Computed values

- HfZrO4 (space group #65): PBE lattice parameter a 6.896 Å, lattice constant b 6.911 Å, unit-cell parameter c 3.245 Å, volumetric mass density 7.166 g/cm3, mean nearest-neighbour (NN) spacing 2.100 Å, shortest interatomic contact 2.096 Å
- MoSn3S8 (space group #166), sulfur-site bromine (next to 3 Sn), 12.5% Br substitution: PBE lattice parameter a 7.721 Å, unit-cell parameter c 17.64 Å, average distance from the dopant site to its 3 nearest neighbors 2.967 Å, volumetric strain based on volume per atom 5.231 %
- TiMoN2 (space group P-6m2), Sb substituting for Mo, 25% Sb: PBEsol lattice parameter a 2.892 Å, unit-cell parameter c 5.544 Å, average distance from the dopant site to its 6 nearest neighbors 2.287 Å, volumetric strain based on volume per atom 4.244 %
- In2GaN3 (space group #156): PBE lattice parameter a 3.462 Å, unit-cell parameter c 16.94 Å
- TiNbRu4Al2 (space group #166), niobium-site tin, on 1 of 4 sublattice sites: r2SCAN lattice parameter a 4.318 Å, unit-cell parameter c 21.18 Å, average distance from the dopant site to its 8 nearest neighbors 2.651 Å, volumetric strain based on volume per atom 0.289 %
- rock-salt CaS (space group Fm-3m): PBEsol lattice parameter a 5.639 Å, volumetric mass density 2.672 g/cm3, mean nearest-neighbour (NN) spacing 2.819 Å, shortest interatomic contact 2.819 Å [lab value: a = 5.68 Å (cF8), density 2.59 g/cm³ (oldhamite, calculated from X-ray cell)]
- Sn2GeSeTe2 (space group P3m1), Bi substituting for Sn (3-fold site), 1 in 8: r2SCAN lattice parameter a 4.312 Å, unit-cell parameter c 11.15 Å, average distance from the dopant site to its 3 nearest neighbors 2.862 Å, volumetric strain based on volume per atom 0.549 %
- Hf2TiCN2 (space group #44): PBE lattice parameter a 3.174 Å, lattice constant b 4.507 Å, unit-cell parameter c 9.509 Å
- KY2AgO4 (space group #12): PBEsol lattice parameter a 11.78 Å, lattice constant b 3.429 Å, unit-cell parameter c 5.964 Å, volumetric mass density 5.448 g/cm3, mean nearest-neighbour (NN) spacing 2.347 Å, conventional-cell β 100.4 °
- TaSiC2 (space group R3m), N substituting for C (next to 3 Si and 1 Ta), 1 in 14: PBE lattice parameter a 3.192 Å, unit-cell parameter c 16.77 Å, average distance from the dopant site to its 4 nearest neighbors 1.991 Å, volumetric strain based on volume per atom -0.787 %
- LiNbO3 (space group #15): r2SCAN lattice parameter a 5.592 Å, lattice constant b 8.768 Å, unit-cell parameter c 9.817 Å, volumetric mass density 4.088 g/cm3, mean nearest-neighbour (NN) spacing 1.937 Å, conventional-cell β 93.43 ° [lab value: LiNbO3 (R3c): density 4.64 g/cm³ (298 K)]
- MnFe3 (space group P-6m2): PBEsol lattice parameter a 2.436 Å, unit-cell parameter c 7.717 Å, volumetric mass density 9.318 g/cm3, mean nearest-neighbour (NN) spacing 2.385 Å, shortest interatomic contact 2.382 Å